[hybrid DFT (HSE06)] KLiMnCl6 in P312, neutral O interstitial (O_i), 27-atom cell: calculated max. energy gap near E_F = 1.257 eV, calculated E_gap (HOMO-LUMO) = 0.000 eV, total magnetic moment per cell = 11 μ_B, largest local spin magnetic moment μ_spin = 3.231 μ_B
[r²SCAN+D3(BJ)] Al6Ge5 in R-3c, Pb-for-Ge substitution (Pb_Ge) (6-fold site), 1 in 20: calculated max. energy gap near E_F = 0.487 eV, calculated E_gap (HOMO-LUMO) = 0.487 eV